With ωB97M-V//r2SCAN+rVV10, we obtain for SiMe3(NHSiMe3) adsorbed on bare GaAs(110) (molecularly adsorbed at 0.74 per nm²) (remark: the same calculation in r2SCAN+rVV10 missed its lab check) an E_ad (negative values indicate attraction to the surface) of -1.10 eV. With ωB97M-V//r2SCAN+rVV10, we obtain for SiH2(NHtBu)2 adsorbed on bare β-Si3N4(0001) (molecularly adsorbed at 0.67 per nm²) (remark: not checked against measurements; partly dissociated, with a bond stretched by over 18%; the surface is metastable, as it has a lower form; at best metastable, as a reacted form is lower in r2SCAN+rVV10) an E_ad (negative values indicate attraction to the surface) of -5.87 eV.